Calculated properties

With detailed balance with unit sticking on optB88-vdW//rev-vdW-DF2, we obtain for HiPr-amd adsorbed on Ni/Si-terminated NiSi(010) (axes b < a < c) (HiPr-amd: N,N'-diisopropylacetamidine) (remark: the same calculation in rev-vdW-DF2 missed its lab check on binding energies) a log10 of the desorption rate constant in s⁻¹ (200 °C) of -4.5, a log10 of the desorption rate constant in s⁻¹ (300 °C) of -0.2 and a log10 of the desorption rate constant in s⁻¹ (400 °C) of 2.9.
Calculations on B on Si's site next to interstitial F in 4H-SiC (P63mc) (4H polytype, charge -1, spin 1/2, on the quasi-cubic site of Si, about C1 symmetry, nucleus: C with 4 Si at 1.83 to 1.90 Å, 2.57 Å from the atom with the most spin) with r²SCAN on HSE06 geometries (remark: this charge is never the stable one; in a test radical the isotropic part was over 25% off the all-electron value) yield an isotropic ¹³C hyperfine coupling a of 35.9 MHz and an axial ¹³C hyperfine coupling b (A∥ = a + 2b) of 3.56 MHz.